r2SCAN run on Mn3FeSn2F12 (space group C2) finished: lattice parameter a = 11.50 Å, cell parameter along the b axis = 9.591 Å, unit-cell edge length c = 5.539 Å, ρ_calc = 4.248 g cm⁻³, ⟨d_NN⟩ = 2.102 Å, β angle of the conventional unit cell = 118.6 degrees